Calculated properties

r2SCAN meta-GGA run on Ni3Al (Pm-3m), P diffusing interstitially, kick-out of Ni by P, highest saddle point for 3D diffusion, P coordinated by 5 Ni and 2 Al, host Ni atoms displaced from their lattice sites (remark: run without spin, though r2SCAN would give the crystal moments) finished: shortest P-Ni distance = 2.00 Å, shortest P-Al distance = 2.44 Å, distance of P from the nearest ideal Ni site (a vacated one) = 0.47 Å